First-principles data

monoclinic Ti-Nb-Co-Ag compound TiNb2Co4Ag (space group C2/m) by r2SCAN meta-GGA → D(E) averaged from about 0.4 eV below to about 0.4 eV above E_F 0.541 states/eV per atom, degree of spin polarisation around E_F 41.12 %, maximum spin magnetic moment on a single atom 1.382 μ_B